DFT results

C vacancy near the SiO2/4H-SiC interface on the polar faces (model 3), in 4H-SiC at a depth of 6.4 Å from its Si-face (0001) interface with SiO2 (no. 1), 4 Si in the site's first shell by hybrid DFT (HSE06) (remark: one site in one model) -> net spin moment (charge state 0) 0.00 μB, shortest distance across the vacancy, Si-Si (charge state 0) 2.67 Å
interstitial O near the interface of Al2O3 on cation-terminated In0.5Ga0.5As(001), 0.7 Å into the In0.5Ga0.5As from interface 2, the lower cation-terminated (001) face of In0.5Ga0.5As against Al2O3, bonded to 1 As + 1 In at charge +2, bonded to 1 Al + 1 Ga + 1 In at charge -2 by hybrid DFT (HSE06) (remark: one site in one model) -> net spin moment (charge state +2) 0.00 μB, length of the O atom's shortest bond, to As (charge state +2) 1.659 Å, intrinsic atomic orbital (IAO) charge of the O atom (charge state +2) -0.70 e
free-standing graphene with a Stone-Wales defect and one N atom, at the transition state for permeation by HSE06-D3(BJ) on r2SCAN+rVV10 geometries (remark: bonds of the sheet break open) -> net spin moment 1 μB
substitutional Mg on an Ga site with added H near the amorphous SiO2/amorphous InGaZnO4 interface, 2.7 Å from interface 1 on the amorphous InGaZnO4 side by hybrid DFT (HSE06) (remark: one site in one model) -> net spin moment (charge state +2) 0.00 μB
interstitial H near the interface of HfO2/SiO2 on Si(110), 0.1 Å into the Si from interface 1, the upper (110) face of Si against SiO2, bonded to 1 O at charge +1, bonded to 1 Si at charge -1 by hybrid DFT (HSE06) (remark: one site in one model) -> net spin moment (charge state -1) 0.00 μB, length of the H atom's shortest bond, to Si (charge state -1) 1.511 Å, intrinsic atomic orbital (IAO) charge of the H atom (charge state -1) -0.19 e
SiO2 on Si0.75Ge0.25(001) strained to the silicon lattice, Si dangling bond (backed by two Si and one Ge, a model of the Pb1 centre) with added S near the interface, distance from interface 1 into the Si0.75Ge0.25: 1.0 Å by hybrid DFT (HSE06) (remark: one site in one model; the passivant also bonds to other atoms; its rebonding leaves an atom further out short of a bond; its depth differs with its charge) -> net spin moment (charge state +1) 0.00 μB, length of the S atom's shortest bond, to Si (charge state +1) 2.096 Å, intrinsic atomic orbital (IAO) charge of the S atom (charge state +1) -0.38 e
oxygen-vacancy–nitrogen complex near the interface of SiO2-capped polar Al0.25Ga0.75N, 1.0 Å into a-SiO2 from interface 1, where SiO2 meets the metal-polar (0001) face of Al0.25Ga0.75N by hybrid DFT (HSE06) (remark: one site in one model) -> net spin moment (charge state -1) 0.00 μB, length of the N atom's shortest bond, to Si (charge state -1) 1.659 Å, intrinsic atomic orbital (IAO) charge of the N atom (charge state -1) -1.17 e
O_i near the a-La2O3/a-SiO2 interface, a-La2O3, 2.7 Å from interface 1, neighbours 2 La + 1 O at q = 0, 3 La + 1 Si at q = -2 by hybrid DFT (HSE06) (remark: one site in one model; the defect moves or rebonds away from this site) -> net spin moment (charge state -2) 0.00 μB, length of the O atom's shortest bond, to Si (charge state -2) 1.611 Å, intrinsic atomic orbital (IAO) charge of the O atom (charge state -2) -0.90 e
single Br atom on free-standing graphene with a divacancy whose 4 edge carbons are substituted by N, at the transition state for permeation by RPBE-D3(0) on r2SCAN+rVV10 geometries (remark: the spin state depends on the k-mesh) -> net spin moment 0.92 μB
H/1H-WSe2 (one H atom, free-standing monolayer, one top-side V_Se), at the transition state for permeation by r2SCAN+rVV10 (remark: the highest hop lies on one face, not in the crossing) -> net spin moment 1 μB
a regular Si-Si bond with added N near the interface of SiO2 on Si0.5Ge0.5(001) strained to Si, 1.6 Å into the Si0.5Ge0.5 from interface 1 by hybrid DFT (HSE06) (remark: one site in one model; its rebonding leaves an atom further out short of a bond) -> net spin moment (charge state 0) 1 μB, length of the N atom's shortest bond, to Si (charge state 0) 1.726 Å, intrinsic atomic orbital (IAO) charge of the N atom (charge state 0) -1.09 e, largest Hirshfeld spin of one atom, on Ge (charge state 0) 0.35 μB
O_i near the a-HfO2/a-Al2O3 interface, on the a-Al2O3 side, 5.1 Å from interface 2, bonds: 2 O at charge +2, 3 Al at charge -2 by hybrid DFT (HSE06) (remark: one site in one model; the defect moves or rebonds away from this site) -> net spin moment (charge state 0) 0.00 μB, length of the O atom's shortest bond, to Al (charge state 0) 1.797 Å, intrinsic atomic orbital (IAO) charge of the O atom (charge state 0) -0.89 e
near-interface Si vacancy with added H at Si4O5N2 on Si(001), 1.0 Å from interface 1 on the Si side by hybrid DFT (HSE06) (remark: one site in one model; the defect moves or rebonds away from this site) -> net spin moment (charge state 0) 1 μB, length of the H atom's shortest bond, to Si (charge state 0) 1.488 Å, intrinsic atomic orbital (IAO) charge of the H atom (charge state 0) -0.06 e, largest Hirshfeld spin of one atom, on Si (charge state 0) 0.54 μB
one Kr atom on free-standing monolayer 1H-MoS2 with a hole of one ring (three Mo and three S columns), at the physisorption minimum by HSE06-D3(BJ) on r2SCAN+rVV10 geometries (remark: an electronic state is unsure) -> net spin moment 2 μB, size of the largest atomic moment that opposes the main one (in its PAW sphere) 0.21 μB, size of the largest atomic moment (in its PAW sphere) 0.88 μB
gallium vacancy near the heterointerface of pseudomorphic Al0.25Ga0.75N grown on GaN(0001), 6.1 Å inside Al0.25Ga0.75N, measured from interface 2 with the N-polar (000-1) face of GaN, bonded to 4 N by hybrid DFT (HSE06) (remark: one site in one model) -> net spin moment (charge state 0) 3 μB, shortest distance across the vacancy, N-N (charge state 0) 3.47 Å, largest Hirshfeld spin of one atom, on N (charge state 0) 0.62 μB
an O vacancy near the interface of amorphous HfO2 on monolayer WSe2, 4.6 Å into the amorphous HfO2 from interface 1, at a site bonded to 4 Hf by HSE06+D3(BJ) (remark: one site in one model) -> net spin moment (charge state +1) 1 μB, shortest distance across the vacancy, Hf-Hf (charge state +1) 3.25 Å, largest Hirshfeld spin of one atom, on Hf (charge state +1) 0.24 μB
near-interface Si vacancy in Si2N2O/Si(001), Si side of interface 1, 2.3 Å in, site bound to 4 Si by hybrid DFT (HSE06) (remark: one site in one model) -> net spin moment (charge state -1) 1 μB, shortest distance across the vacancy, Si-Si (charge state -1) 2.58 Å, largest Hirshfeld spin of one atom, on Si (charge state -1) 0.43 μB
N vacancy close to the GaN(1-100)/SiO2 interface, interface 1, 3.3 Å into GaN, 4×Ga coordination by hybrid DFT (HSE06) (remark: one site in one model) -> net spin moment (charge state 0) 1 μB, shortest distance across the vacancy, Ga-Ga (charge state 0) 2.94 Å, largest Hirshfeld spin of one atom, on Ga (charge state 0) 0.35 μB
near-interface Si vacancy in SiO2/Si(111), Si side of interface 1, 4.0 Å in, site bound to 4 Si by hybrid DFT (HSE06) (remark: one site in one model) -> net spin moment (charge state +2) 0.00 μB, shortest distance across the vacancy, Si-Si (charge state +2) 2.84 Å
near-interface H interstitial in the o-HfO2(100)/a-SiO2 stack, on the a-SiO2 side, 0.9 Å from interface 1, bonds: 1 O at charge +1, 1 Si at charge -1 by hybrid DFT (HSE06) (remark: one site in one model; the H stays a proton, with its electrons on the stack's own atoms) -> net spin moment (charge state 0) 1 μB, length of the H atom's shortest bond, to O (charge state 0) 1.009 Å, intrinsic atomic orbital (IAO) charge of the H atom (charge state 0) 0.40 e, largest Hirshfeld spin of one atom, on Hf (charge state 0) 0.37 μB
adsorbed Si atom (Si_ad) on free-standing monolayer 1T-HfS2 by hybrid DFT (HSE06) (remark: such sites, shapes and spins missed their lab check) -> net spin moment (charge -1) 3 μB, distance from the Si atom to its nearest neighbour, S (charge -1) 2.34 Å, height of the Si atom above the sheet's outer atomic plane (charge -1) 1.26 Å, Bader charge of the Si atom (charge -1) 1.24 e
an N vacancy with added F near the interface of HfO2 on GaN(0001), 1.5 Å into the GaN from interface 1, the Ga face, (0001), of GaN against HfO2 by hybrid DFT (HSE06) (remark: one site in one model) -> net spin moment (charge state +1) 1 μB, length of the F atom's shortest bond, to Ga (charge state +1) 1.928 Å, intrinsic atomic orbital (IAO) charge of the F atom (charge state +1) -0.44 e, largest Hirshfeld spin of one atom, on Ga (charge state +1) 0.41 μB
•N≡Ga3 dangling bond with an added Cl, near the interface of Si3N4 on polar-face Al0.25Ga0.75N, N-face Al0.25Ga0.75N(000-1)/Si3N4, interface no. 2, 1.0 Å on the Al0.25Ga0.75N side by hybrid DFT (HSE06) (remark: one site in one model; the passivant also bonds to other atoms) -> net spin moment (charge state 0) 0.00 μB, length of the Cl atom's shortest bond, to N (charge state 0) 1.736 Å, intrinsic atomic orbital (IAO) charge of the Cl atom (charge state 0) 0.29 e
N vacancy close to the GaN(0001)/Al2SiO5 interface, interface 2: N-polar GaN(000-1) against Al2SiO5, site 6.1 Å into GaN with 4 Ga neighbours by hybrid DFT (HSE06) (remark: one site in one model) -> net spin moment (charge state +2) 1 μB, shortest distance across the vacancy, Ga-Ga (charge state +2) 3.42 Å, largest Hirshfeld spin of one atom, on Ga (charge state +2) 0.18 μB